Simulation summary

Within r2SCAN meta-GGA, CuMg2InSe4(010) surface (Cm, No. 8) is found to have a r2SCAN molecular adsorption energy of H2 of -0.15 eV.

CuGa5O8(100) surface (F-43m, No. 216) was studied in r2SCAN meta-GGA, where its r2SCAN molecular adsorption energy of H2 equals -0.20 eV.

ScNbO2(100) surface (P21/m, No. 11) was studied in r2SCAN meta-GGA, where its r2SCAN molecular adsorption energy of H2 equals -0.10 eV.

Within r2SCAN meta-GGA, Th3AsTe3(001) surface (P21/m, No. 11) is found to have a r2SCAN molecular adsorption energy of H2 of -0.18 eV.

CaMg6Ga2(112) surface (P4/mmm, No. 123) was studied in r2SCAN meta-GGA, where its r2SCAN molecular adsorption energy of H2 equals -0.09 eV.

Within r2SCAN meta-GGA, the (001) surface of Li2W2O7 (P-1) is found to have a r2SCAN molecular adsorption energy of H2 of -0.11 eV.

Zn2Al2S5(001) surface (P21, No. 4) was studied in r2SCAN meta-GGA, where its r2SCAN molecular adsorption energy of H2 equals -0.13 eV.

Within r2SCAN meta-GGA, ZrCuSn(010) surface (Pnma, No. 62) is found to have a r2SCAN molecular adsorption energy of H2 of -0.39 eV.

Within r2SCAN meta-GGA, the (01-12) facet of Ca3TeO6 (calcium orthotellurate) (R-3, No. 148) is found to have a r2SCAN molecular adsorption energy of H2 of -0.24 eV.

NbGe(210) surface (Pnma, No. 62) was studied in r2SCAN meta-GGA, where its r2SCAN molecular adsorption energy of H2 equals -0.29 eV.

Hf5Zr5Ga6(100) surface (Amm2, No. 38) was studied in r2SCAN meta-GGA, where its r2SCAN molecular adsorption energy of H2 equals -0.35 eV.

Within r2SCAN meta-GGA, Mg4VO5(001) surface (I4/m, No. 87) is found to have a r2SCAN molecular adsorption energy of H2 of -0.35 eV.

Within r2SCAN meta-GGA, Sc6FeSb2(10-10) surface (P-62m, No. 189) is found to have a r2SCAN molecular adsorption energy of H2 of -0.20 eV.

monoclinic strontium metaniobate(001) surface was studied in r2SCAN meta-GGA, where its r2SCAN molecular adsorption energy of H2 equals -0.11 eV.

Within r2SCAN meta-GGA, the (110) surface of chalcopyrite AgInS2 (I-42d) is found to have a r2SCAN molecular adsorption energy of H2 of -0.07 eV.

Within r2SCAN meta-GGA, the (101) surface of CdAu2GeTe2Se2 (C2) is found to have a r2SCAN molecular adsorption energy of H2 of -0.08 eV.